formula; case; theory; remark; result
a free-standing (101) film of 8 cation layers cut from polar orthorhombic (Pca21) HfO2; polar axis c, at +3% biaxial strain, with 1 × (OH⁻ added on the positive face and H⁺ added on the negative face) per 39 Å² cell; r2SCAN+rVV10; not checked against measurements; "effective coordination number in cation layer 1, counted from the positively polarized surface 5.6; effective coordination number in cation layer 2, counted from the positively polarized surface 6.1; effective coordination number in cation layer 3, counted from the positively polarized surface 6.8; effective coordination number in cation layer 4, counted from the positively polarized surface 6.7; effective coordination number in cation layer 5, counted from the positively polarized surface 6.7; effective coordination number in cation layer 6, counted from the positively polarized surface 6.6"
slab model of the tetragonal ZrO2 (110) surface (P42/nmc, free-standing, 2 cation layers); indexed on a 3.6 × 3.6 × 5.2 Å cell, with 2 × (O replaced by 2 F) on each face per 26 Å² cell; r2SCAN+rVV10; "not checked against measurements; the film left that phase as it relaxed, and what it became depends on the search"; eff. coordination no., cation layer 1 from the surface, avg. of both faces 6.9
unsupported 6-cation-layer (001) slab cleaved from ferroelectric o-Hf0.5Zr0.5O2 (Pca21); polar axis c, Hf and Zr in alternate planes, with 1 × (O replaced by 2 F) on each face per 26 Å² cell, faces named by its polarization as cut; r2SCAN+rVV10; "not checked against measurements; the film left that phase as it relaxed, and what it became depends on the search"; "effective coordination number in cation layer 1, counted from the positively polarized surface 6.1; effective coordination number in cation layer 2, counted from the positively polarized surface 6.7; effective coordination number in cation layer 3, counted from the positively polarized surface 6.7; effective coordination number in cation layer 4, counted from the positively polarized surface 6.7; effective coordination number in cation layer 5, counted from the positively polarized surface 6.6; effective coordination number in cation layer 6, counted from the positively polarized surface 6.1"